Q: What does r2SCAN meta-GGA give for an In atom (bonded to 5 O at 2.00 to 2.24 Å) in amorphous phase of In-Ga-Zn-O with 10:1:1 cation stoichiometry (quenched sample no. 1, free of defects) (remark: such values missed their lab check, which had only other elements; a learned potential made the glass)?
A: The quadrupole coupling C_Q of ¹¹⁵In is 205 MHz and the field-gradient asymmetry η is 0.64.

Task: estimate the r2SCAN meta-GGA result for the (110) facet of titanium trialuminide (No. 139) (D022 structure, 16.2 Å slab, relaxed in the 1×1 cell, cut between atomic planes 1.35 Å apart, with Al outermost on one side and Ti and Al on the other, on the side cut with Al outermost, for the outermost Al atom) (remark: may depend on the slab's thickness; r2SCAN probably overstates the clean faces' magnetism).
Answer: outward displacement from the bulk site -0.08 Å, lateral displacement from the bulk site 0.00 Å, Bader charge -0.28 e and shortest Al-Al distance 2.627 Å

Task: estimate the r2SCAN meta-GGA result for the 8 O atoms (those within 4 Å of the defect) at an O vacancy (charge +2; the missing O was bonded to 2 In and 1 Ga; nearest metals Ga at 1.9 Å, In at 2.4 Å, In at 2.6 Å, Ga at 3.5 Å and Ga at 3.5 Å) in amorphous InGaZnO4 (cooled at 270 K/ps) (remark: not checked against measurements; a learned potential made the glass; without the cell's charged background, about 0.2 eV higher per unit of positive charge).
Answer: mean initial-state O 1s binding-energy shift (relative to the same atoms without the defect) 0.41 eV

Q: What does binary-encounter-Bethe (BEB) theory on Hartree-Fock orbitals with an ωB97M-V threshold give for gaseous GaH(NMe2)2 (name: bis(dimethylamido)hydridogallium) (remark: not checked against measurements)?
A: The total electron-impact ionization cross section at 50 eV is 17.4 Å², the total electron-impact ionization cross section at 70 eV is 18.6 Å², the total electron-impact ionization cross section at 100 eV is 18.3 Å², the total electron-impact ionization cross section at 200 eV is 14.8 Å², the total electron-impact ionization cross section at 500 eV is 8.90 Å² and the total electron-impact ionization cross section at 1000 eV is 5.50 Å².

Q: What does r²SCAN+rVV10 give for Si-doped tetragonal ZrO₂ (P42/nmc) with 6.25% of the cation sites substituted (Zr₃₀Si₂O₆₄ SQS supercell, one configuration, matched to the polar phase's (001) plane at +2% biaxial strain, own lowest-energy orientation) (remark: the tetragonal cell is distorted, and is tetragonal only on average)?
A: The effective coordination number of Si is 4.0, the mean bond length of Si is 1.674 Å, the effective coordination number of Zr is 6.1, the mean bond length of Zr is 2.135 Å, the effective coordination number of O is 2.8 and the mean bond length of O is 2.077 Å.

Q: What does PBE0-D3(BJ) give for the gas-phase reaction BMe2Br → BMeBr + Me?
A: The B-C distance to the leaving ligand in the reactant is 1.555 Å, the total Wiberg-Mayer bond order to the leaving ligand is 1.05, the relaxed force constant of the bond that breaks is 384 N/m, the Bader charge on the leaving ligand in the reactant is -0.65 e and the electronic dissociation energy to unrelaxed fragments is 489 kJ/mol.

Q: What does PBEsol on r²SCAN geometries give for an Rh atom occupying an Ta site in amorphous Ta₅₀C₂₅N₂₅ (averaged over the different sites) (remark: not checked against measurements; a learned potential made the glass; some hops end in hardly any well; sites were chosen for an easy hop of the host's atom)?
A: The barrier to hop into a neighbouring Ta vacancy is 0.63 eV and the activation energy of the vacancy hop relative to Ta's own (barrier difference less binding) is -0.17 eV.

Q: What does rev-vdW-DF2//r²SCAN+rVV10 give for the etch step (*O)3SiF + H2O(g) → (*O)2SiF(OH) + *OH (H2O breaking the Si-O back bond) on amorphous SiO2 with 4.1 OH per nm² (at a site where one Si atom starts bonded to F at 1.58, O at 1.60, O at 1.61, O at 1.64 Å, 1.45 nm² cell) (remark: r2SCAN+rVV10 missed its lab check on barriers; a higher saddle may lie on the way; one patch of a glass that a learned potential made; one site of one small amorphous model; the reference surface relaxed to a lower form; the surface is metastable, as it has a lower form)?
A: The activation barrier (from the adsorbed state) is 1.20 eV, the transition-state energy (relative to the separated reactants) is 0.56 eV and the reverse barrier is 1.95 eV.

Q: What does rev-vdW-DF2//r²SCAN+rVV10 give for the reaction O-H* + SnCl4 → O-SnCl3* + HCl (first ligand exchange) on hydroxylated rutile SnO₂(110) with 4.7 terminal OH and 4.7 bridging OH per nm² (1.29 nm² surface cell) (remark: r2SCAN+rVV10 missed its lab check on barriers; a higher saddle may lie on the way; no saddle was found; sensitive to the slab's thickness)?
A: The activation barrier (from the adsorbed state) is 0.92 eV and the overall barrier (largest rise from any state to a later one, desorption included) is 0.92 eV.

Task: estimate the r²SCAN+rVV10 result for the band of the scissor of NH2 bonded to Si (4 modes per cell) at the reacting site before the step N-H* + Hf(MeCp)2Me(OMe) → N-Hf(MeCp)2(OMe)* + CH4 on β-Si₃N₄(0001) with 6.0 NH₂/nm² and 6.0 NH/nm² (cell area 1.5 nm²) (remark: such values missed their lab check in r2SCAN+rVV10).
Answer: harmonic wavenumber (intensity-weighted mean) 1530 cm-1 and harmonic wavenumber with D in place of H 1145 cm-1

Task: estimate the optB88-vdW//r²SCAN+rVV10 result for phenylphosphonic acid adsorbed on bare TiN(100) (1.16 nm² cell) (remark: not checked against measurements).
Answer: molecular adsorption energy (negative if bound) -1.86 eV

Q: What does PBEsol + Boltzmann transport with electron-phonon scattering give for NaCl-type lanthanum antimonide (remark: the same calculation in r2SCAN missed its lab check on Hall coefficients for a constant mean free path; without dispersion, so weakly bound layers or chains may lie too far apart; may not be converged)?
A: The ordinary weak-field Hall coefficient at 295 K (negative if electron-like) is -5.01 ×10⁻¹⁰ m³/C and the phonon-limited Hall mobility at 295 K is 12 cm²/(V s).